Simulation summary

* Pt<sub>5</sub>Al (Cmmm), (010) face, 11.7 Å thick film: DFT-r2SCAN work function 5.44 eV
* Nb<sub>4</sub>InC<sub>2</sub>P (P-6m2), (11-20) face, 8.0 Å thick film: TM work function 3.81 eV
* ZrTe<sub>3</sub>, neutral antisite Zr on the Te sublattice (Zr<sub>Te</sub>) (next to 4 Zr) in a sheet, supercell size: 32 atoms: DFT-PBEsol (remark: doubtful) work function 4.93 eV
* Zr<sub>3</sub>CoNi<sub>2</sub>Al<sub>3</sub>, (10-10) slab, thickness: approx. 12 Å, indexing: ordered cell, substitution: Fe for outermost Ni: optB88-vdW work function 3.42 eV
* Ba<sub>2</sub>RhNi (R3m), (11-20) face, 6.4 Å thick film: DFT-PBEsol work function 2.50 eV
* Fe<sub>5</sub>PtPdNi<sub>3</sub> (P4mm), (110) face, 3.7 Å thick film: DFT-HSE06 work function 4.49 eV
* Mg<sub>6</sub>Pt<sub>2</sub>Ag (P-3m1), (10-10) face, 8.0 Å thick film: DFT-PBEsol work function 3.85 eV
* Pd<sub>2</sub>AgSb, (110) slab, thickness: approx. 9 Å, indexing: ordered cell, substitution: Cu for outermost Ag: BLYP work function 4.28 eV